r2SCAN+rVV10 run on perovskite polymorph of GdScO3, Pnma phase, no external stress, a ≤ b ≤ c in pseudocubic notation finished: unit-cell edge length a = 3.949 Å, lattice parameter b = 3.952 Å, cell length c = 3.952 Å, V/Z = 61.59 Å^3
HSE06 ΔSCF run on HfO2 on the Ga-terminated GaAs(001) surface, O atom (bonded to 4 Hf at 2.07 to 2.27 Å; 6.0 Å into the amorphous HfO2 from the interface) in a stack (remark: atoms' shifts narrowly missed their lab check; one small model of the interface) finished: oxygen 1s binding energy minus its average over the interior of the amorphous HfO2 layer = 0.59 eV